Within r²SCAN, Sc2RuGe2 [C2/m] is found to have a net magnetization of 0.00 Bohr magnetons per atom.

Within r2SCAN+U+rVV10, Br7MgMnW [P2] is found to have a net magnetization of 0.00 Bohr magnetons per atom.

Within r²SCAN, BCr$_{3}$P$_{2}$V$_{3}$ [P-62m] is found to have a net magnetization of 0.01 Bohr magnetons per atom.

BiCl$_{2}$CuS [Cmcm] was studied in r2SCAN+D4, where its net magnetization equals 0.00 Bohr magnetons per atom.

Fe2Co6H [I4/mmm] was studied in r²SCAN, where its net magnetization equals 1.87 Bohr magnetons per atom.

When CoO4V2 (Fd-3m) is measured, the saturation moment per atom is 0.171 μB (spinel, 4 K). Within r²SCAN, CoO$_{4}$V$_{2}$ [Fd-3m] is found to have a net magnetization of 0.14 Bohr magnetons per atom.

Within r2SCAN+D4, MoTe2 [P21/m] is found to have a net magnetization of 0.00 Bohr magnetons per atom.

Measurements on BrCr2CuSe3 (spinel, Fd-3m) find a saturation moment per atom of 0.75 μB. BrCr$_{2}$CuSe$_{3}$ [Ima2] was studied in r²SCAN, where its net magnetization equals 0.86 Bohr magnetons per atom.

Within r²SCAN, CsF$_{7}$Mo$_{2}$ [P4/mmm] is found to have a net magnetization of 0.00 Bohr magnetons per atom.

Within GGA-PBE, GdPd$_{6}$Pt [Fm-3m] is found to have a net magnetization of 0.88 Bohr magnetons per atom.

RhZnPb [Pnma] was studied in r²SCAN, where its net magnetization equals 0.00 Bohr magnetons per atom.

Within r²SCAN, HfN$_{6}$P$_{2}$Si [C2/c] is found to have a net magnetization of 0.00 Bohr magnetons per atom.

Mn3VO6 [R3] was studied in r2SCAN+U, where its net magnetization equals 0.40 Bohr magnetons per atom.

Li$_{6}$Ni$_{13}$O$_{32}$Si$_{6}$ [C2/m] was studied in r²SCAN (remark: the magnetic order is undecided), where its net magnetization equals 0.32 Bohr magnetons per atom.

Within r²SCAN, AlCd$_{2}$CuTe$_{4}$ [I-4] is found to have a net magnetization of 0.00 Bohr magnetons per atom.

Within r2SCAN+D4, Te$_{4}$Ti$_{3}$ [P-3m1] is found to have a net magnetization of 0.00 Bohr magnetons per atom.

YZr2Si2 [I4/mmm] was studied in r²SCAN, where its net magnetization equals 0.00 Bohr magnetons per atom.

Within r²SCAN, BCLi$_{2}$ [P3m1] is found to have a net magnetization of 0.00 Bohr magnetons per atom.

FeO$_{4}$Re [Immm] was studied in r²SCAN, where its net magnetization equals 0.67 Bohr magnetons per atom.

AgCsHgSe$_{2}$ [Cmme] was studied in r2SCAN+rVV10, where its net magnetization equals 0.00 Bohr magnetons per atom.

Within r²SCAN, Co$_{8}$Cu$_{3}$Ni$_{3}$ [P4/mmm] (remark: the magnetic order is undecided) is found to have a net magnetization of 0.00 Bohr magnetons per atom.

GeK$_{2}$O$_{6}$Te [R3] was studied in r²SCAN, where its net magnetization equals 0.00 Bohr magnetons per atom.

Cu3TaS4 [P-43m] was studied in r²SCAN, where its net magnetization equals 0.00 Bohr magnetons per atom.

sodium zinc orthosilicate (Na$_{2}$ZnSiO$_{4}$) [Pc] was studied in HSE, where its net magnetization equals 0.00 Bohr magnetons per atom.

GdCo2Ni4Si4 [Amm2] was studied in r²SCAN, where its net magnetization equals 0.72 Bohr magnetons per atom.

Within r²SCAN, CaMgSi$_{2}$Sr$_{2}$ [P2$_{1}$/m] is found to have a net magnetization of 0.00 Bohr magnetons per atom.

Within GGA-PBE, Cd$_{4}$KP$_{3}$ [P4/mmm] is found to have a net magnetization of 0.00 Bohr magnetons per atom.

Within r2SCAN+rVV10, Cl$_{6}$CuNiRb$_{2}$ [I4/mmm] is found to have a net magnetization of 0.00 Bohr magnetons per atom.

Within HSEsol, lithium aluminum disulfide (LiAlS$_{2}$) [P-4m2] is found to have a net magnetization of 0.00 Bohr magnetons per atom.

Within r²SCAN, F$_{6}$HfV [R-3] is found to have a net magnetization of 0.00 Bohr magnetons per atom.

Au$_{2}$CaGe$_{2}$Sr [P-6m2] was studied in r²SCAN, where its net magnetization equals 0.00 Bohr magnetons per atom.

zinc-blende silver fluoride was studied in r²SCAN, where its net magnetization equals 0.00 Bohr magnetons per atom.